Simulation summary

## BaIrRh2In4 (R-3m), +4.5% (11-20) biaxial strain, out-of-plane dimension fixed
optB88-vdW results
average DOS within approximately ±0.2 eV of the Fermi level: 0.589 states/eV per atom

## Ti2Fe2RhNiAl2 (P-4m2)
DFT-PBEsol results
remark: doubtful
average DOS within approximately ±0.2 eV of the Fermi level: 0.436 states/eV per atom

## NbPt (Pmma), +2.4% shear strain between [010] and [001]
OFR2 results
average DOS within approximately ±0.2 eV of the Fermi level: 0.854 states/eV per atom
mean Fermi speed: 4.066 10⁵ m/s
strain energy per atom: 2.125 meV atom⁻¹
τ: 1.776 GPa

## TaVCo2 (P21/m), at 8 gigapascals
DFT (r2SCAN) results
average DOS within approximately ±0.2 eV of the Fermi level: 0.584 states/eV per atom

## TiCo3 (Fm-3m)
DFT-PBEsol results
average DOS within approximately ±0.2 eV of the Fermi level: 2.271 states/eV per atom
mean Fermi speed: 1.224 10⁵ m/s
DOS spin polarization near E_F: -70.53 %
max. atomic spin moment m_s: 1.454 μB

## NbMnPtAl (F-43m)
r2SCAN+SOC results
average DOS within approximately ±0.2 eV of the Fermi level: 0.976 states/eV per atom
max. atomic spin moment m_s: 3.301 μB
max. abs. orbital moment on a single atom: 0.069 μB

## Sn4GeSi3 (Cm), +1.6% biaxial strain parallel to (001)
LAK results
average DOS within approximately ±0.2 eV of the Fermi level: 0.018 states/eV per atom

## MoVS2Se2 (P-6m2)
DFT-PBEsol results
average DOS within approximately ±0.2 eV of the Fermi level: 0.404 states/eV per atom
DOS spin polarization near E_F: -40.96 %
max. atomic spin moment m_s: 0.839 μB

## Ni2Pd2In5Bi (P3m1)
hybrid DFT (HSE06) results
average DOS within approximately ±0.2 eV of the Fermi level: 0.312 states/eV per atom

## AgIn2Bi (R3m)
r2SCAN+D4 results
average DOS within approximately ±0.2 eV of the Fermi level: 0.340 states/eV per atom
mean Fermi speed: 10.48 10⁵ m/s

## AgSbTe2 (Amm2)
hybrid DFT (HSE06) results
average DOS within approximately ±0.2 eV of the Fermi level: 0.246 states/eV per atom
mean Fermi speed: 6.657 10⁵ m/s

## Ni4GeSi3 (P4mm)
DFT-PBEsol results
average DOS within approximately ±0.2 eV of the Fermi level: 0.300 states/eV per atom
elastic stiffness c11: 316.0 GPa
elastic stiffness c12: 69.56 GPa
elastic stiffness c13: 128.6 GPa
elastic stiffness c33: 388.8 GPa
elastic stiffness c44: 114.4 GPa

## high-temperature cubic Ni3Sn
DFT-PBEsol results
average DOS within approximately ±0.2 eV of the Fermi level: 0.687 states/eV per atom
mean Fermi speed: 4.732 10⁵ m/s

## MgMn2Hg2Te5 (Imm2)
DFT-PBEsol results
average DOS within approximately ±0.2 eV of the Fermi level: 0.075 states/eV per atom
DOS spin polarization near E_F: 1.22 %
max. atomic spin moment m_s: 4.223 μB

## Cu2GeS3 (Imm2)
PBEsol+D3(BJ) results
average DOS within approximately ±0.2 eV of the Fermi level: 0.089 states/eV per atom

## Co2AgCuAl6 (P3m1), at 3 gigapascals
r2SCAN-L results
average DOS within approximately ±0.2 eV of the Fermi level: 0.354 states/eV per atom